First-principles data

| Formula | Symmetry | System | Method | Remark | Result | experiment |
|---|---|---|---|---|---|---|
| CdZnTe₂ | Pna2₁ | -3.6% [001] uniaxial strain, lateral dimensions fixed | PET-OMat-S (machine-learned potential) | - | E_strained − E_unstrained 10.04 meV atom⁻¹; uniaxial stress σ (positive in tension) -2.799 GPa | - |
| C₆H₁₁F₆N₂P | P2₁/c | at 2 GPa | r2SCAN+rVV10 | doubtful | hole effective mass m_h* harmonically averaged over directions 6.211 m_0 | - |
| Co₁₀NiPtAl₄ | Imm2 | -4.5% [100] uniaxial strain, lateral dimensions fixed | DFT-PBEsol | - | net magnetic moment μ 0.8 μB/atom | - |
| Mn₂RuGa | P4/mmm | at 8 GPa | DFT-r2SCAN | - | mean atomic volume 13 Å^3/atom | - |
| In₂B₂NAs₃ | Amm2 | at 9 GPa | BLYP | - | N(E) within ~0.2 eV of E_F 0.399 states/eV per atom | - |
| Na2ScTiO4 | P2/m | - | DFT-HSE06 | - | largest on-site spin moment 0.863 μB | - |
| clinopyroxene CaFeSi₂O₆ | - | ferromagnetic | DFT-r2SCAN | - | E_f -2.8 eV atom⁻¹ | CaFeSi2O6 (hedenbergite, C2/c): formation enthalpy -2838 kJ/mol (298 K) |
| In₂Ga₅As₅Sb₂ | R3m | at 2 GPa | SevenNet-0 (machine-learned potential) | - | mean atomic volume 26 Å^3/atom | - |